| formula | space group | case | method | remark | result |
|---|---|---|---|---|---|
| GeO2 on Ge(001) | - | Ge atom (bonded to 1 H at 1.53 Å and 3 Ge at 2.40 to 2.46 Å; 0.9 Å into the Ge from the interface) in a stack | r²SCAN ΔSCF on HSE06 geometries | atoms' shifts narrowly missed their lab check; one small model of the interface | Ge 2p BE shift (reference: mean Ge⁰ peak position inside the Ge layer) -0.12 eV |
| gaseous Me2O | - | name: dimethyl ether | G0W0@ωB97X-D3(BJ)//ωB97X-D3(BJ) | not checked against measurements | binding energy of the occupied level numbered 7 from the HOMO, degenerate sets counted once 21.5 eV; binding energy of the occupied level numbered 8 from the HOMO, degenerate sets counted once 23.7 eV; binding energy of the occupied level numbered 9 from the HOMO, degenerate sets counted once 32.1 eV |
| N on the O site near the a-SiO$_2$/a-InGaZnO$_4$ heterointerface (interface model 2) | - | 1.5 Å into the amorphous InGaZnO4 from interface 1 | HISS | one site in one model; shallow levels aren't counted; includes a wider rearrangement of the stack; a more oxidized form may be more stable | equilibrium charge state for E$_F$ = E$_{VBM}$ of a-InGaZnO$_4$ 5 e |
| Ge(001)-(2×1), bare except at the reaction site | - | reaction SiCl2* → SiCl* + Cl* (decomposition of an adsorbed fragment; the group's Cl moves to a surface Ge atom that is two bonds from its site) bridging the two atoms of one dimer (Ge and Ge), 2.56 nm² cell | rev-vdW-DF2//r²SCAN+rVV10 | r2SCAN+rVV10 missed its lab check on barriers | E$_a$ 0.66 eV; energy barrier of the reverse step 0.49 eV |
| aqueous conversion of H$_3$PO$_4$ + Sn(OH)$_3$(OSnF(OH)$_2$) into SnF(OH)$_2$(OP(O)(OH)$_2$) + Sn(OH)$_4$ | - | undissociated molecules at 1 mol/L in pure water, no explicit solvent | PBE0-D3(BJ)/SMD//B3LYP-D4 | checked against only a few measurements | ΔG$_{rxn}$ at 25 °C -5.8 kJ/mol |
| fluorinated anatase TiO2(101), with 5.2 terminal F and 5.2 bridging F per nm² | - | N atom (bonded to 2 C, and to Ti of the surface) of intact adsorbed pyridine, coverage 0.86 per nm² | PBEsol ΔSCF on r²SCAN+rVV10 geometries | its lab check passed, but had no case like this | E$_B$(N 1s) (adsorbate-free surface E$_{vac}$ = 0, calibrated to one experimental line) 406.04 eV |
| orthorhombic (Pca2_1) Hf$_{0.5}$Zr$_{0.5}$O$_2$(001) ferroelectric capacitor with Hf-terminated HfN(111) electrodes at zero bias | - | 8 cation planes thick, ordered alloy, rock-salt HfN strained to fit the film, abrupt single-domain model, polarization counted from cubic fluorite, polarized from bottom to top, with one O moved from the film's outermost layer into the electrode at the top interface, one per 79 Å², neutral cell, planes counted from the interface that the polarization points away from | r²SCAN+rVV10 | not checked against measurements; the electrode is strained by up to 5.3%; the film became distorted at an interface | Fermi-level-referenced band shift from the defect at cation plane 7 0.17 eV; Fermi-level-referenced band shift from the defect at cation plane 8 0.16 eV |
| hexagonal WC | P$\bar{6}$m2 | tungsten-site rhenium | RPBE on r²SCAN geometries | not checked against measurements | heat of solution of rhenium (references: bulk Re and bulk W) 0.14 eV |
| adlayer of CH$_3$O on Al/Cu-terminated θ-CuAl$_2$(101) | - | 1.41 nm² cell | rev-vdW-DF2 | not checked against measurements; the surface itself rearranges | average formation energy per adsorbate at a coverage of 4.3 nm⁻², relative to gas-phase CH$_4$, H$_2$O and H$_2$ -0.24 eV; average formation energy per adsorbate at a coverage of 5.7 nm⁻², relative to gas-phase CH$_4$, H$_2$O and H$_2$ -0.17 eV; average formation energy per adsorbate at a coverage of 8.5 nm⁻², relative to gas-phase CH$_4$, H$_2$O and H$_2$ -0.05 eV |
| the reaction SiIN(C(CH3)(NCH(CH3)2))(CH(CH3)2)* → iPr-amd* + SiI* on Co/Si-terminated CoSi2(110) | - | iPr-amd: N,N'-diisopropylacetamidinate | harmonic transition-state theory on optB88-vdW//rev-vdW-DF2 | the same calculation in rev-vdW-DF2 missed its lab check on barriers; no saddle, as the path falls straight to the products | log10 k$_f$(200 °C) in s⁻¹ 8.4; log10 k$_f$(300 °C) in s⁻¹ 9.0; log10 k$_f$(400 °C) in s⁻¹ 9.4; 300 °C reverse rate constant per site at unit coverages, log10(k/s⁻¹) 3.8 |
| amorphous In-Ga-Zn oxide (In:Ga:Zn = 4:1:1) | - | O atom (bonded to 2 In and 1 Zn at 1.98 to 2.11 Å), defect-free, quenched sample 7 | HSE06 on r²SCAN geometries | such values missed their lab check; a learned potential made the glass | oxygen-17 quadrupolar coupling C_Q 5.63 MHz |
| aqueous-phase silicon–carbon bond oxidation of Si(OH)$_2$F-CH$_3$ (a model cluster for a low-dielectric-constant organosilicate) with H$_2$O$_2$ as the oxidant | - | 3 further explicit waters, etchant at 1 mol/L, multistep oxidation | ωB97M-V/SMD//B3LYP-D4 | this method missed its lab check; probably too high, as this functional overestimates saddles with a long O-O bond | TS2 electronic energy relative to the reactant asymptote, concerted C-O formation with Si-C and O-O cleavage 101.7 kJ/mol |
| β-Ga$_2$O$_3$ film (C2/m phase, (100) orientation, free-standing, 6 cation layers) | - | indexed on a 12.2 × 3.0 × 5.8 Å cell, 2×1 cell, bare, doped with 1 Sn for Ga and 1 N for O per 35 Å² cell, dopants in the outermost cation layer | r²SCAN on r²SCAN+rVV10 geometries | not checked against measurements | solution energy (taking up rutile SnO2 and NH3 and giving off β-Ga2O3 and H2O) 1.985 eV per Sn; Δ(E$_{vac}$,near − E$_{vac}$,far) on doping (faces near to and far from the dopants) 0.10 eV |
| perovskite SrZrO3 with 1 Sr vacancy and 1 O vacancy in 8 formula units | - | lowest arrangement found, stress-free, space group Pm, pseudocubic axes a ≤ b ≤ c, single domain at 0 K and fixed strain | PBEsol | the same calculation in r2SCAN+rVV10 missed its lab check; the cell is polar, so this may be a frozen ferroelectric's response | mean static relative permittivity 31.2; ε$_s$ along a 30.7; total (electronic + ionic) dielectric constant along b 29.3; static dielectric constant along c 33.6 |
| gallium vacancy near the interface of Si$_3$N$_4$ with the two polar faces of Al$_{0.25}$Ga$_{0.75}$N | - | 3.9 Å into the Al0.25Ga0.75N from interface 2, the N face, (000-1), of Al0.25Ga0.75N against Si3N4, at a site bonded to 4 N | TASK | one site in one model; shallow levels aren't counted; a nearby site is lower; a lower state of another sort isn't counted; the defect moves or rebonds away from this site | lowest-energy charge state with the Fermi level at the Al$_{0.25}$Ga$_{0.75}$N valence band edge 3 e; stable charge q at the Al$_{0.25}$Ga$_{0.75}$N conduction-band edge Fermi level position -3 e |
| tungsten on the silicon site near the SiO$_2$/Si$_3$N$_4$ interface | - | 1.2 Å into the amorphous SiO2 from interface 2, at a site bonded to 1 N + 3 O | HSE06 | one site in one model; one charge is only metastable; this method missed its lab check | E$_t$ − E$_v$ (+2/+1), a-Si$_3$N$_4$ -0.36 eV; CTL (+2/+1) depth below the a-Si$_3$N$_4$ CBM 4.80 eV; E$_t$ − E$_v$ (+2/+1), a-SiO$_2$ 1.98 eV; CTL (+2/+1) depth below the a-SiO$_2$ CBM 5.49 eV |
| CHCCHCCO* dissociation into CHCCHC* and CO* on Rh(100) | - | - | RPBE//rev-vdW-DF2 | - | energy barrier for the surface reaction from the adsorbed initial state 0.56 eV; TS energy vs. gas-phase reactant -3.70 eV |
| gaseous VO2Cl | - | name: chlorodioxovanadium | binary-encounter-Bethe (BEB) theory on G0W0 levels//ωB97X-D3(BJ) | not checked against measurements | σ$_{ion}$ (total, electron impact, 100 eV) 9.46 Å²; σ$_{ion}$ (total, electron impact, 200 eV) 7.99 Å²; σ$_{ion}$ (total, electron impact, 500 eV) 4.95 Å²; σ$_{ion}$ (total, electron impact, 1000 eV) 3.07 Å² |
| third transition state in the aqueous cleavage of the Si-N bond of Si(NH2)F2-NHSiH3 (a cluster model of silicon nitride) by H3PO4 with H3O⁺ | - | 3 further explicit waters, etchant at 1 mol/L, its parts already together, associative path; at this point: Si-O forms | B3LYP-D4/C-PCM | - | Si(central)–N(leaving) bond length 1.905 Å; imaginary frequency magnitude 80 cm^-1; forming Si–O bond distance 3.085 Å; angle θ between the incipient bond and the bond to the leaving group (LG) 93 degrees |
| NH$_2$- and NH-covered beta-phase Si$_3$N$_4$(0001) (6.0 and 6.0 per nm², respectively) | - | N atom (in a molecule with no bond to the surface; bonded to 2 C and Ta; one of 3 alike) of intact adsorbed Ta(NtBu)(NEt2)3, coverage 0.67 per nm² | r²SCAN on r²SCAN+rVV10 geometries | - | ground-state q$_{Bader}$(N) -1.29 e; QTAIM charge of N in the presence of the core hole, including the hole's charge -1.19 e; ΔN$_{Bader}$ of the adsorbate (core-hole state minus ground state, overestimates charge transfer) 0.05; max–min spread in initial-state N 1s chemical shifts among like atoms 0.26 eV |
| tetragonal P42/nmc ZrO$_2$ with Sc substituting 3.12% of the cation sites and H substituting 1.56% of the anion sites | - | stress-free, one quasi-random Zr31ScO63H cell | r²SCAN+rVV10 | - | unit-cell volume per cation site 33.49 Å3 |
| gallium zinc oxide (amorphous, 5 Ga per 1 Zn) | - | O atom (bonded to 3 Ga; 2.77 Å from the defect) at interstitial H (charge -1; as H on metal; nearest metals Ga at 1.6 Å, Ga at 1.7 Å, Ga at 2.8 Å, Ga at 3.0 Å and Ga at 3.1 Å) | HSE06 on r²SCAN geometries | such values missed their lab check; a learned potential made the glass; usually not the lowest form at this charge | oxygen-17 quadrupolar coupling C_Q 2.60 MHz |
| perovskite compound NaTaO$_3$ | - | (110) film at +2% biaxial strain, space group Pna21, pseudocubic axes a ≤ b, single domain at 0 K and fixed strain | LDA | the same calculation in r2SCAN+rVV10 missed its lab check; functionals disagree on how polar it is; the cell is polar, so this may be a frozen ferroelectric's response; the soft mode is very sensitive to the pseudopotentials | static relative permittivity ε$_r$ (lowest principal value) 98.1; intermediate principal component of the diagonalized static dielectric tensor 136; maximum static dielectric eigenvalue ε$_{max}$ 940 |
| interstitial N atom in the vicinity of the a-HfO$_2$/a-InGaZn$_4$O$_7$ interface | - | 0.6 Å into the amorphous HfO2 from interface 2, bonded to 3 O at charge +5, bonded to 1 Hf + 1 In + 1 O + 1 Zn at charge -1, Fermi level at the VBM of amorphous InGaZn4O7, against N2 molecules | HSE06 | one site in one model; includes a wider rearrangement of the stack; the defect moves or rebonds away from this site; not converged with the cell's size; not checked against measurements | defect formation energy in charge state -1 6.21 eV |
| orthorhombic TiSi | Pnma | lanthanum diffusion via vacancies, on Si's site, paired with a vacancy of Si, axes b < c < a | optB86b-vdW on r²SCAN geometries | not checked against measurements; the host rearranges differently round the pair and the lone vacancy; in the lowest pair an atom of Ti has filled the Si vacancy and left its own site empty | solute–vacancy binding energy (positive = attractive) 2.16 eV |
| hexagonal La$_2$O$_3$ | P$\bar{3}$m1 | lanthanum-site yttrium paired with lanthanum-site zirconium, charge 0, spin 1/2, about Cs symmetry, nucleus: Y with 6 O at 2.25 to 2.41 Å, part of the defect, 3.95 Å from the atom with the most spin | r²SCAN on HSE06 geometries | this charge is never the stable one; the isotropic part lacks core polarization | isotropic part of the ⁸⁹Y hyperfine tensor -6.23 MHz; anisotropic ⁸⁹Y hyperfine parameter b (A∥ = a + 2b) -0.26 MHz |
| Al2O3 on Si(001) | - | Al atom (bonded to 4 O at 1.71 to 1.86 Å; 4.5 Å from the defect's centre; 3.2 Å into the amorphous Al2O3 from the interface) at a Si dangling bond (backed by two Si and one O) (charge 0; spin moment 1 μB; 0.6 Å into the Si from the interface) in a stack | HSE06 ΔSCF | atoms' shifts narrowly missed their lab check; one small model of the interface; the mean of any spin-split line; the frozen core made Al's shifts 12% off in test molecules | XPS binding-energy shift of Al 2p from the same atom's defect-free value -0.03 eV |
| Zr(MeCp) adsorbed on Al-terminated D023-ZrAl3(110) | - | - | rev-vdW-DF2 | - | net QTAIM charge on the adsorbate 0.65 e; ΔΦ$_{ads}$ at an area of 1.47 nm² per adsorbate -0.15 eV; highest harmonic wavenumber of the adsorbate 3151 cm^-1 |
| Zn impurity at the Sigma 11 (113) symmetric tilt boundary about [1$\bar{1}$0] in fcc Al | - | substituting on the most open Al site, one solute atom per 0.93 nm² | r2SCAN | this method missed its lab check | energy of the segregated solute minus that of the solute on a substitutional site in bulk Al 0.03 eV |
| a-In$_2$O$_3$ | - | O atom (bonded to 3 In; 3.15 Å from the defect) at an O vacancy with one H 2.5 Å away (charge -1; as H on metal; the missing O was bonded to 3 In; the metals nearest to the vacant site are In at 1.7 Å, In at 2.0 Å, In at 2.5 Å, In at 3.3 Å and In at 4.0 Å) | r2SCAN | such values missed their lab check; a learned potential made the glass; it may ionize in a larger cell; metals trap two of the electrons, and in HSE06 such forms are almost never as stable as charge +1 | oxygen-17 quadrupolar coupling C_Q 4.48 MHz; EFG tensor asymmetry 0.15 |
| a single Cu adatom on monolayer h-BN under 3% of biaxial tension | - | - | transition-state theory on PBEsol with r²SCAN+rVV10's prefactor | the same calculation in r2SCAN+rVV10 missed its lab check on barriers; only a scale, as the barrier is under 3 kT | site-to-site jump frequency per path along the easiest direction at 250 °C 9.3e+10 s⁻¹; site-to-site jump frequency per path along the easiest direction at 400 °C 1.7e+11 s⁻¹ |
| Sb at the Σ9 symmetric tilt boundary with GB plane (221) and tilt axis [1$\bar{1}$0] in bcc Mo | - | one solute atom per 0.89 nm² | r2SCAN | not checked against measurements | energy change on moving the solute from a substitutional site in bulk Mo to its most stable site on either fracture surface -3.53 eV |